We ran r²SCAN on the Na6WSiS8 (112) surface (I-4, tetragonal) (remark: may be polar) and found that its surface energy is 0.31 J/m2.

In the lab, CaHfO3 (Pnma) shows a formation enthalpy of -425.1 kcal/mol (298 K). When orthorhombic CaHfO3 (Pnma, orthorhombic) is calculated with r²SCAN, the formation energy is -3.68 eV/atom.

We ran r²SCAN on Ti3PtAu2BN2 (P-3m1, trigonal) and found that its net magnetic moment is 0.00 μB/atom.

When the Na_Ca defect in Ca2CuO2Br (R-3m, rhombohedral) is calculated with the study of a defect (r2SCAN, against HSE06's band edges, with one trapped carrier's self-interaction removed), the defect's formation energy in mid-gap, under the growth that favours it is 0.38 eV.

We ran DD-RSH-CAM with spin-orbit coupling on KLiBaSrH6 (F-43m, cubic) and found that its theoretical band gap is 4.26 eV.

When Ti6PdZn (Pm-3, cubic) is calculated with optB88-vdW, the volume is 16.0 Å³/atom.

We ran the study of a defect in HSE06 (with r2SCAN's lattice and size correction) on the F_O defect in SrMo2O4(AsO4)2 (P21/c, monoclinic) and found that its defect's acceptor level by HSE06, above the valence-band top is 4.40 eV, its defect's deepest level by HSE06, from the nearer band edge is 1.78 eV and its F's donor level below the conduction-band bottom, by HSE06 is 1.78 eV.

We ran r2SCAN+rVV10 on CsYTe4 (P4/mcc, tetragonal) and found that its net magnetic moment is 0.00 μB/atom.

We ran the RPA on formation and cohesion (on r2SCAN's orbitals) on Hf9N10 (C2/m, monoclinic) and found that its formation energy by the RPA is -1.76 eV per atom and its cohesive energy by the RPA is 7.27 eV per atom.

When Co8NiCu6 (P-3m1, trigonal) is calculated with r²SCAN, the volume is 11.0 Å³/atom.

When W3Mo3C4 (P63cm, hexagonal) (NM calculation) is calculated with r²SCAN, the volume is 11.7 Å³/atom.

When the NaMg2GaTe4 (201) surface (C2/m, monoclinic) is calculated with r2SCAN+rVV10, the surface energy is 0.28 J/m2.